[HSEsol] LiCuGa2Se4 (space group I-4): cell volume per atom = 21.9 Å3/atom
[RS-DDH] SnS (space group Pnma), +2.4% uniaxial strain along [001], other dimensions held: calculated lowest direct bandgap = 1.077 eV [measured: unstrained SnS (orthorhombic, Pnma): smallest direct gap = 1.3 eV (bulk)]
[MACE-MPA-0 (machine-learned potential)] BaSrZn2Ge2 (space group P-3m1): cell volume per atom = 26.8 Å3/atom
[LDA] Mo3Rh2Co (space group P-6m2), at 8 GPa: density of electronic states g(E) within roughly 0.2 eV on either side of the Fermi level = 0.981 states/eV per atom, spin polarization near the Fermi level = -5.19 %, maximum atom-resolved spin moment = 0.318 Bohr magnetons
[AM05] BAl2InN3P (space group Amm2): alloy formation enthalpy from the Amm2 parent compounds BAl3N3P and BIn3N3P = -13.25 meV atom⁻¹
[r²SCAN+D3(BJ)] Ca2AsPS6 (space group R3): frequency of the lowest Γ-point optical mode (negative values denote imaginary frequencies) = 40.57 cm⁻¹
[PBEsol] Ti4Pt3Cu (space group Pmmm): E_f = -0.73 eV/atom
[HSE06] Sc2Co3Ga (space group R-3m), -0.5% uniaxial strain along [1-100]: density of electronic states g(E) within roughly 0.2 eV on either side of the Fermi level = 0.464 states/eV per atom, strain energy E_s = 0.172 meV atom⁻¹, longitudinal stress in uniaxial tension (+) or compression (−) = -0.750 GPa
[PBEsol] NaLiSn2I6 (space group R3): harmonic average of the effective mass of holes over crystal directions = 0.381 mₑ, G_VRH = 5.96 GPa, VRH Young's modulus = 16.04 GPa, C11 = 22.76 GPa, C12 = 13.12 GPa
[PBEsol] Ti8Fe2ZnCd (space group I4/mmm), +1.5% uniaxial strain along [001] (remark: without LO-TO splitting): maximum zone-center phonon frequency (no LO-TO splitting) = 337 cm⁻¹
[PBEsol] Cu3N (space group P6322), on the lattice of Ni3N: calculated energy band gap = 0.00 eV [measured: unstrained Cu3N (phase not stated): optical gap = 1.48 eV (powder, direct gap, Cu second phase present)]
[HSE06] TiPd5Zn (space group P4/mmm): calculated energy band gap = 0.00 eV
[HSE06] NbPt2 (space group Immm), +1.6% biaxial strain in the (001) plane: frequency of the lowest Γ-point optical mode (negative values denote imaginary frequencies) = 99.98 cm⁻¹
[SevenNet-0+D3(BJ) (machine-learned potential)] BaHfN2 (space group I-42d) (remark: without LO-TO splitting): maximum zone-center phonon frequency (no LO-TO splitting) = 784 cm⁻¹
[r²SCAN+D3(BJ)-ATM] MgHf2In3 (space group P4/mmm): cell volume per atom = 21.4 Å3/atom
[rVV10] MoOBr2Cl2 (space group P1): calculated energy band gap = 0.70 eV